When ordered PbHf₀.₅Zr₀.₅O₃ (space group P4/mmm, #123) is calculated with PBEsol (remark: without LO-TO splitting), the highest optical phonon frequency at Γ is 765 cm^-1. When RuMoSi (space group F4̄3m, #216) is calculated with PBEsol (remark: without LO-TO splitting), the highest optical phonon frequency at Γ is 317 cm^-1.